Simulation summary

With harmonic transition-state theory on rev-vdW-DF2, we obtain for the elementary step MoF₅* + SiI₃* → MoF₄* + SiFI₃* on Si-terminated Mo₃Si(110) (remark: this method missed its lab check on barriers; a bond is so stretched that an adsorbate may be little more than its pieces) a lg(k_rev/s⁻¹) at 300 °C, site-normalised, unit coverages of -5.2. With harmonic transition-state theory on optB88-vdW//rev-vdW-DF2, we obtain for the reaction CH₃CH₂OH* + F* → CH₃CH₂O* + HF* on Mo(110) precovered with 10.7 F per nm² (1.12 nm² cell) (remark: the same calculation in rev-vdW-DF2 missed its lab check on clean surfaces' barriers; an adsorbed state may be short-lived; the layer has a lower arrangement that the search missed) a lg(k_rev/s⁻¹) at 300 °C, site-normalised, unit coverages of 7.4. With harmonic transition-state theory on rev-vdW-DF2, we obtain for the Langmuir–Hinshelwood step acac(a) + NH₃(a) → Hacac(a) + NH₂(a) over Rh(211) (Hacac: acetylacetone (enol), acac: acetylacetonate) (remark: this method missed its lab check on barriers) a lg(k_rev/s⁻¹) at 300 °C, site-normalised, unit coverages of 4.7. With harmonic transition-state theory on optB88-vdW//rev-vdW-DF2, we obtain for SiBr₂I_ad → SiBrI_ad + Br_ad on TiSi₂(021) (C49 phase, Si termination, axes b > c > a) (remark: the same calculation in rev-vdW-DF2 missed its lab check on barriers; the surface itself rearranges; the barrier may be far too high, as the path may not begin at the reactant's lowest pose) a lg(k_rev/s⁻¹) at 300 °C, site-normalised, unit coverages of 3.1. Calculations on CF₃CCHC(CF₃)O_ads → CF₃CCHC(CF₂)O_ads + F_ads on aluminum-terminated theta-phase CuAl₂(001) with harmonic transition-state theory on RPBE//rev-vdW-DF2 yield a lg(k_rev/s⁻¹) at 300 °C, site-normalised, unit coverages of -6.7. With harmonic transition-state theory on RPBE//rev-vdW-DF2, we obtain for SiBrCl(ads) → SiBr(ads) + Cl(ads) on Si-terminated tetragonal MoSi₂(112) (remark: the surface itself rearranges) a lg(k_rev/s⁻¹) at 300 °C, site-normalised, unit coverages of 5.9. Calculations on the reaction Co(tmeda)(C2H4)Cl* → Co(tmeda)Cl* + C2H4* on Al/Co-terminated CoAl(110) (tmeda: tetramethylethylenediamine) with harmonic transition-state theory on r²SCAN+rVV10//rev-vdW-DF2 (remark: the same calculation in rev-vdW-DF2 missed its lab check on barriers; the energy of spin polarization is rev-vdW-DF2's; may be too high, as its change with spin is borrowed; the slab's lower magnetic state isn't used) yield a lg(k_rev/s⁻¹) at 300 °C, site-normalised, unit coverages of 2.0. Calculations on SiH(CH₃)₃* → SiH(CH₃)₂* + CH₃* on W(110) with harmonic transition-state theory on r²SCAN+rVV10//rev-vdW-DF2 (remark: the same calculation in rev-vdW-DF2 missed its lab check on barriers; the path may rise further; it probably has a faster way to split; only an estimate, as no saddle converged; a reactant or product has no intact minimum) yield a lg(k_rev/s⁻¹) at 300 °C, site-normalised, unit coverages of -1.5. Calculations on the bond scission of adsorbed SiHF₂ that gives SiHF* and F* on ruthenium (0001) with harmonic transition-state theory on r²SCAN+rVV10//rev-vdW-DF2 (remark: the same calculation in rev-vdW-DF2 missed its lab check on barriers; a bond is so stretched that an adsorbate may be little more than its pieces; further bonds break past the saddle) yield a lg(k_rev/s⁻¹) at 300 °C, site-normalised, unit coverages of 9.9. Calculations on the Al(CH₃)₃Cl* + ScCl₂* → Al(CH₃)₂Cl* + Sc(CH₃)Cl₂* step on the (111) surface of Al₃Sc with mixed Al/Sc termination with harmonic transition-state theory on optB88-vdW//rev-vdW-DF2 (remark: the same calculation in rev-vdW-DF2 missed its lab check on barriers; the saddle is only one stage's, and another may be higher; DFT didn't follow the whole path) yield a lg(k_rev/s⁻¹) at 300 °C, site-normalised, unit coverages of 6.2. Calculations on the reaction Ta(NH3)Cp(CO)2* → Ta(NH3)Cp(CO)* + CO* on N-terminated ε-TaN(10-11) with harmonic transition-state theory on rev-vdW-DF2 (remark: this method missed its lab check on barriers; the barrier may be far too high, as the path may not begin at the reactant's lowest pose; an earlier saddle may be higher) yield a lg(k_rev/s⁻¹) at 300 °C, site-normalised, unit coverages of 6.3. Calculations on the surface reaction SiBr₃N(CH₃)₂_ads → N(CH₃)₂_ads + SiBr₃_ads on NbSi₂(101̄2), Si termination with harmonic transition-state theory on RPBE//rev-vdW-DF2 yield a lg(k_rev/s⁻¹) at 300 °C, site-normalised, unit coverages of -6.5 and a log10 of the reaction probability per incident gas molecule at 300 °C of -22.3.